aluminum nitride (AlN), nitrogen–aluminum divacancy (V_N–V_Al), net spin 0 μB at charge 0 and 1 μB at charge -1; r2SCAN (remark: a lower electronic state was found; such energies were too low in their lab check); Eem^vert (e⁻ capture, initial q = 0) 1.81 eV; vertical optical ionization energy, electron to the conduction band, initial charge state -1 4.15 eV; vertical PL energy, valence band hole captured by the defect at q = -1 0.75 eV; E_opt (vertical), hole photoionization to the valence band from charge 0 3.10 eV
low quartz (silica), vacancy–Zr complex (V_O–Zr_Si), net spin 1 μB at charge +1 and 0 μB at charge 0; HISS (remark: one charge is never the lowest (negative U); such values missed their lab check); Eem^vert (e⁻ capture, initial q = +1) 3.92 eV; vertical optical ionization energy, electron to the conduction band, initial charge state 0 7.10 eV; vertical PL energy, valence band hole captured by the defect at q = 0 1.87 eV; E_opt (vertical), hole photoionization to the valence band from charge +1 5.05 eV